MgZrO3 in R-3, #148, partner: Ru(0001) by r2SCAN with HSE06's edges -> Φ_Bn (Ru(0001) contact, r2SCAN with HSE06 band edges) 3.55 eV, hole Schottky barrier at the interface with ruthenium (0001) from r2SCAN using HSE06 band edges 2.68 eV